Calculated properties

Q: What does r2SCAN meta-GGA give for a neutral C antisite on the S site (CS) (next to 6 Sc) in Sc3YC2S2 (P3m1, #156) (supercell size: 32 atoms)?
A: The mean outward shift of the defect site's first shell of neighbours is -0.135 Å and the largest shift of a host atom is 0.140 Å.

Task: estimate the r2SCAN+SOC result for Hg substituting for Zn (HgZn) in Sn2Zn2Ba3 (C2/m, #12) (1 out of 8) (remark: doubtful: it includes the strain energy of another functional's geometry).
Answer: substitution energy -0.75 eV

Task: estimate the GGA-PBEsol result for Zn substituting for In in InAu2Sb (Pm) (1 in 8).
Answer: substitution energy 0.42 eV

Q: What does GGA-PBEsol give for a (100) film of CaZn2Al2 (about 8 Å thick, with Si for the outermost Al)?
A: The mean distance to the nearest neighbour is 2.642 Å, the height between the outermost atoms is 6.462 Å and the distance from a replaced site to the nearest atom of the rest of the film is 2.501 Å.

Q: What does HSEsol give for the (010) surface of RuRhPtAl3 (Amm2) (8.3 Å film)?
A: The calculated band gap is 0.00 eV.

Task: estimate the BLYP result for the (100) facet of Ga4Cu4Sr (I4/m, #87) (8.3 Å thin film).
Answer: work function 3.60 eV

Task: estimate the r2SCAN meta-GGA result for neutral interstitial Ga (Ga_{i}) in GaScO3 (R3, #146) (supercell size: 40 atoms).
Answer: net spin moment of the cell 1 μB and largest spin moment on one atom 0.108 μB

Q: What does vdW-DF-cx give for Hf substituting for Zr (HfZr) in Mo4ZrY (F-43m, #216) (1 out of 4)?
A: The density of states within about 0.4 eV of the Fermi level is 0.900 states/eV per atom.

Q: What does TASK give for Cu substituting for Ni (CuNi) (site 1 of 8) in Ni8Co4Fe3Mn (Pmm2, #25) (with 12.5% copper)?
A: The density of states within about 0.4 eV of the Fermi level is 0.636 states/eV per atom, the spin polarisation near the Fermi level is -57.96 %, the net spin moment of the cell is 24.64 μB and the largest spin moment on one atom is 3.776 μB.

Q: What does r2SCAN meta-GGA give for the (110) facet of SnWS3Se (Imm2, #44) (5.1 Å thin film)?
A: The work function is 5.24 eV.

Task: estimate the r2SCAN meta-GGA result for a neutral vacant Nb site (VNb) (site 2 of 2) in AlNb4GeC2 (P-6m2, #187) (relative to the pure elements, supercell of 32 atoms).
Answer: formation energy 4.11 eV

Task: estimate the r2SCAN meta-GGA result for ScGa5N6 (C2/m, #12).
Answer: volume 9.8 Å³ per atom

Task: estimate the HSE06 hybrid DFT result for Cu substituting for Fe in LiFePO4 (Cmcm) (1 in 4).
Answer: calculated widest gap near the Fermi level 2.128 eV, calculated gap between filled and empty levels 1.179 eV, net spin moment of the cell 13 μB and largest spin moment on one atom 3.581 μB

Task: estimate the HSE06 hybrid DFT result for a neutral Mn-on-Hf antisite (14-fold site) in Hf6MnAs2 (P31m) (27-atom cell).
Answer: density of states within about 0.4 eV of the Fermi level 0.422 states/eV per atom, spin polarisation near the Fermi level 4.53 %, net spin moment of the cell 12.19 μB and largest spin moment on one atom 3.828 μB

Q: What does GGA-PBEsol give for RbCsH2Cl4 (I422, #97) (remark: doubtful)?
A: The hole mass (harmonic mean over directions) is 1.366 m_e.

Q: What does r2SCAN+D4 give for the (100) facet of Al3Ga2InP6 (C2, #5) (5.9 Å thin film) (remark: doubtful: it includes the strain energy of another functional's geometry)?
A: The surface energy is 1.11 J/m².